First-principles data

| formula | method | result |
|---|---|---|
| GaSb/In$_{0.4375}$Al$_{0.1875}$Ga$_{0.375}$As$_{0.4375}$Sb$_{0.5625}$ heterostructure, strained to GaSb (001) | HSE06 + spin-orbit coupling | conduction band offset of In$_{0.4375}$Al$_{0.1875}$Ga$_{0.375}$As$_{0.4375}$Sb$_{0.5625}$ with respect to GaSb -0.299 eV; valence band offset of GaSb with respect to In$_{0.4375}$Al$_{0.1875}$Ga$_{0.375}$As$_{0.4375}$Sb$_{0.5625}$ 0.299 eV; computed bandgap of GaSb 0.589 eV; computed bandgap of In$_{0.4375}$Al$_{0.1875}$Ga$_{0.375}$As$_{0.4375}$Sb$_{0.5625}$ 0.589 eV |
| GaAs$_{0.8125}$Sb$_{0.1875}$/AlP$_{0.5625}$Sb$_{0.4375}$ heterostructure, strained to GaAs (001) | HSE06 + spin-orbit coupling | conduction band offset of AlP$_{0.5625}$Sb$_{0.4375}$ with respect to GaAs$_{0.8125}$Sb$_{0.1875}$ -0.0606 eV; valence band offset of GaAs$_{0.8125}$Sb$_{0.1875}$ with respect to AlP$_{0.5625}$Sb$_{0.4375}$ 0.305 eV; computed bandgap of GaAs$_{0.8125}$Sb$_{0.1875}$ 0.989 eV; computed bandgap of AlP$_{0.5625}$Sb$_{0.4375}$ 1.23 eV |